PET-OMat-S+D3(BJ) (machine-learned potential) gives calcium substituting for titanium in spinel TiS₂ (1-in-16 replacement) a substitution energy of 1.39 eV. PET-OMAD-S (machine-learned potential) gives tungsten substituting for molybdenum in V₂MoSe₆ (space group No. 2) (1-in-4 replacement) (remark: doubtful: it includes the strain energy of another functional's geometry) a substitution energy of 0.53 eV. PBEsol gives Ga substituting for Sn in HgSnBi2 (space group Fm-3m) (1 in 8) (remark: doubtful) a substitution energy of 0.08 eV. BEEF-vdW predicts that Au substituting for Pd in ZrPdAs (space group P63/mmc) (1 in 12) has a substitution energy of 1.11 eV. r²SCAN gives antimony substituting for tin (site 1 of 4) in SnGe (space group No. 160) (1-in-16 replacement) a substitution energy of 0.61 eV. GAM predicts that Mn substituting for V (next to 8 V) in V7Ru (space group Im-3m) (1 in 28) has a substitution energy of 0.03 eV. PET-OMAD-S (machine-learned potential) gives Ge substituting for Al (next to 8 Al and 4 Mg) in MgAl2 (space group Fddd) (1 in 16) a substitution energy of -0.06 eV. PBEsol predicts that H substituting for O (next to 1 Cu) in Sr2CuO3 (space group Immm) (1 in 15) has a substitution energy of 3.39 eV. HSE06 predicts that silver substituting for copper in Mg₄AuCu (space group No. 97) (1-in-4 replacement) (remark: doubtful: it includes the strain energy of another functional's geometry) has a substitution energy of -0.06 eV. r²SCAN gives chromium substituting for silicon in beta-cristobalite SiO₂ (space group No. 122) (1-in-16 replacement) a substitution energy of 3.79 eV. HSE06 predicts that lanthanum substituting for barium (12-fold site) in tI32-BaGe₃ (1-in-8 replacement) (remark: doubtful: it includes the strain energy of another functional's geometry) has a substitution energy of -0.67 eV. r2SCAN+SOC gives Sb substituting for Si (next to 1 Ge and 3 Si) in Si2GeSn (space group P2/m) (1 in 16) (remark: doubtful) a substitution energy of 0.42 eV.